Calculated properties

LDA gives the (11-20) face of hexagonal ZrNiCuAl [P-6m2] (10.3 Å film) a density of states within about 0.2 eV of the Fermi energy of 0.755 states/eV per atom. PET-OMAD-S (machine-learned potential) predicts that In2AlAs3 [C2] has a bulk modulus K of 58 GPa. LDA gives the (100) face of tetragonal CeTiGe [P4/nmm] (10.0 Å film) a density of states within about 0.2 eV of the Fermi energy of 3.499 states/eV per atom and a largest local magnetic moment (spin contribution) of 0.012 Bohr magnetons. rev-vdW-DF2 predicts that the (100) face of orthorhombic NbPtPd4 [Cmmm] (3.9 Å film) (remark: doubtful: it includes the strain energy of another functional's geometry) has a specific surface energy of 2.1 J/m^2. r²SCAN gives a neutral Pt vacancy defect (site 1 of 7) in monoclinic Ru5Pt7 [Cm] (36-atom cell, Pt-rich) a defect formation energy of 1.4 eV. HSE06+D3(BJ) gives Ga at the Zn position in beta-ZnC2O4 (1 in 6) (remark: doubtful: it includes the strain energy of another functional's geometry) a ΔE_sub of 1.1 eV. LDA predicts that a neutral Sr vacancy defect (site 1 of 5) in monoclinic ordered Sr1.25Ca0.75Si [Pm] (24-atom cell) (remark: doubtful: the moment doesn't fit the electron count, so bands are partly filled on this k-mesh) has a cell spin magnetic moment of 1.317 Bohr magnetons and a largest local magnetic moment (spin contribution) of 0.267 Bohr magnetons. LDA predicts that Sn at the Zn position in cubic LaAgZn2 [Fm-3m] (1 in 16) (remark: doubtful: it includes the strain energy of another functional's geometry) has a ΔE_sub of -0.2 eV. DSH gives a neutral Sr vacancy defect in monoclinic Sr2LaSbO6 [P21/c] (40-atom cell) a calculated maximum bandgap in the neighbourhood of the Fermi energy of 4.119 eV, a calculated occupied-unoccupied gap of 2.308 eV, a cell spin magnetic moment of 2 Bohr magnetons and a largest local magnetic moment (spin contribution) of 0.795 Bohr magnetons. revPBE0+SOC gives Lu at the La position in rhombohedral LaAlO3 [R-3c] (1 in 8) a calculated maximum bandgap in the neighbourhood of the Fermi energy of 6.577 eV and a calculated occupied-unoccupied gap of 6.577 eV. When undoped LaAlO3 (perovskite, R-3c) is measured, the band gap is 5.6 eV. PET-OMAD-S (machine-learned potential) predicts that the (101) face of tetragonal Mg2Pt [I4/mcm] (6.3 Å film) has a specific surface energy of 1.1 J/m^2. MACE-MPA-0 (machine-learned potential) gives a neutral O interstitial in monoclinic Ca6Al2O [C2/m] (36-atom cell, from the pure elements) (remark: doubtful) a defect formation energy of -6.6 eV.